amorphous In-Ga oxide (In:Ga = 2:1), In atom (bonded to 6 O; 3.91 Å from the defect) at interstitial H (charge +1; as a hydroxyl; nearest metals Ga at 2.3 Å, In at 2.4 Å, Ga at 2.6 Å, In at 3.0 Å and In at 3.4 Å)
functional: HSE06 on r²SCAN geometries
remark: such values missed their lab check, which had only other elements; a learned potential made the glass; the sign means little, as η is near 1
QCC C_Q for In-115: 153 MHz

amorphous oxide of In and Ga in the atomic ratio 1:5, O atom (bonded to 3 Ga; 2.91 Å from the defect) at an O vacancy holding one H (charge +1; as H on metal; the missing O was bonded to 1 In and 2 Ga; nearest metals Ga at 1.6 Å, Ga at 2.0 Å, In at 2.5 Å, Ga at 3.3 Å and Ga at 3.6 Å)
functional: LAK on r²SCAN geometries
remark: such values missed their lab check; a learned potential made the glass; the sign means little, as η is near 1
¹⁷O QCC (C_Q): -4.29 MHz

monoclinic ZrO₂, Hf_Zr–N_O pair, q = -1, 4-fold coordinated O site, host O–Zr bond lengths 2.15–2.27 Å
functional: r2SCAN
q_Bader(Zr) for one atom 3.0 Å from the defect center: 2.60 e
average net Bader charge of 2 oxygen atoms at a distance of 3.2 Å from the defect centre: -1.31 e
average net Bader charge of 2 oxygen atoms at a distance of 3.5 Å from the defect centre: -1.35 e
q_Bader(O) for one atom 4.2 Å from the defect center: -1.30 e
q_Bader(O) for one atom 4.3 Å from the defect center: -1.31 e
q_Bader(O) for one atom 4.7 Å from the defect center: -1.30 e

a-InGaZnO (In:Ga:Zn = 2:3:1), O atom (bonded to 1 In, 1 Ga and 1 Zn; 3.17 Å from the defect) at an O vacancy (charge 0; the missing O was bonded to 2 In and 2 Ga; nearest metals Ga at 1.7 Å, In at 1.9 Å, Ga at 2.6 Å, In at 2.7 Å and Ga at 3.6 Å)
functional: r2SCAN
remark: not checked against measurements; a learned potential made the glass; with the core hole its sign may differ
O 1s XPS binding energy shift (initial-state approximation) referenced to the mean of all O sites in the defect-free film: -0.66 eV
O 1s binding energy shift without final-state effects, relative to the same atom in the absence of the defect: -0.18 eV

bare monoclinic HfO₂(1̄11) substrate, ordered monolayer of the phosphonic acid C7H9O3P (R-PO(OH)2 → RPO3H* + H*, R = benzyl, H* on a surface anion), 2.29 × 10¹⁴ molecules/cm², 1 per cell
functional: rev-vdW-DF2
remark: this kind of calculation missed its lab check; such tilts were far too large; protons moved, so the layer isn't quite the equation's product
tilt angle of the tails relative to the surface normal: 88 °

amorphous oxide of Ga and Zn in the atomic ratio 1:5, Zn atom (bonded to 4 O at 1.90 to 2.07 Å) (the lower in coupling of 2 such), undefected host, quenched structure no. 3
functional: LAK on r²SCAN geometries
remark: such values missed their lab check; a learned potential made the glass
⁶⁷Zn NQCC (C_Q): 22.3 MHz

w-AlN, Ca_Al–O_N pair, charge +1, spin 1/2, about C1 symmetry, nucleus: Ca with 4 N at 2.16 to 2.86 Å and 1 O at 2.20 Å, part of the defect, 2.22 Å from the atom with the most spin
functional: PBEsol on HSE06 geometries
eQV_zz/h for ⁴³Ca: -2.59 MHz
Voronoi spin population of the atom: 0.047 electrons

α-cristobalite SiO2(101) with 4.9 single silanols per nm², reaction O-SiH2(NEt2)* + H2O → O-SiH(NEt2)(OH)* + H2 (co-reactant's ligand exchange; following O-H* + SiH2(NEt2)2 → O-SiH2(NEt2)* + HNEt2; the grafted Si is bonded to one O of the surface), 1.63 nm² cell
functional: HSE06-D3(BJ)//r²SCAN+rVV10 with a CCSD(T) cluster correction
remark: not checked against measurements; includes a rearrangement after desorption
ΔE_des (gaseous product): -0.44 eV